Computed values

crystal, space group, theory, remark, result, measured
monoclinic Cu2TiS3, "C2/m, monoclinic", HSE06, -, calculated minimum direct energy gap 1.26 eV; calculated E_g^SOC 1.03 eV, -
rhombohedral PbY2Br2, "R-3m, rhombohedral", HSE06, -, calculated minimum direct energy gap 0.97 eV; calculated E_g^SOC 0.00 eV, -
monoclinic C13H13N3O4, "Pc, monoclinic", HSE06, -, calculated minimum direct energy gap 2.84 eV; calculated E_g^SOC 2.78 eV, -
triclinic FrTlAs, "P-1, triclinic", HSE06, -, calculated minimum direct energy gap 0.55 eV; calculated E_g^SOC 0.19 eV; calculated min. direct gap (incl. SOC) 0.54 eV, -
Na5Nd4Ge4O16F, I-4, HSE06, 4f levels left out, calculated minimum direct energy gap 5.62 eV, -
Fe5V(PO4)6, P1, HSE06, -, calculated minimum direct energy gap 1.38 eV, -
tetragonal Li2SrHfF8, "I-4, tetragonal", HSE06, -, calculated minimum direct energy gap 9.52 eV; calculated E_g^SOC 9.44 eV; calculated min. direct gap (incl. SOC) 9.51 eV, -
C11H9N3O4, P21/m, HSE06, -, calculated minimum direct energy gap 4.07 eV; calculated E_g^SOC 3.92 eV, -
SrAg6O4, Pnna, HSE06, -, calculated minimum direct energy gap 2.01 eV; calculated E_g^SOC 1.95 eV, -
monoclinic NaInP2S7, "C2, monoclinic", HSE06, -, calculated minimum direct energy gap 3.01 eV; calculated E_g^SOC 3.00 eV, -
trigonal KIrIO6, "P312, trigonal", r2SCAN, -, calculated minimum direct energy gap 0.46 eV; calculated E_g^SOC 0.35 eV, -
orthorhombic Cu2ZnSiS4, "Pmn2_1, orthorhombic", HSE06, -, calculated minimum direct energy gap 2.67 eV; calculated E_g^SOC 2.67 eV, "smallest direct gap 3.48 eV (wurtz-stannite, single crystal, E parallel to c, extrapolated to 0 K, piezoreflectance), band gap 3.25 eV (orthorhombic, wurtzite-derived)"
monoclinic Na2RuO4, "P2_1/c, monoclinic", HSE06, -, calculated minimum direct energy gap 2.45 eV, -
monoclinic K2V8O21, "C2/m, monoclinic", HSE06, -, calculated minimum direct energy gap 2.68 eV; calculated E_g^SOC 2.38 eV, -
NH4V3O7, P-1, HSE06, -, calculated minimum direct energy gap 2.24 eV, -
K3Fe2Cl9, P-3m1, r²SCAN+U+rVV10, -, calculated minimum direct energy gap 2.23 eV, -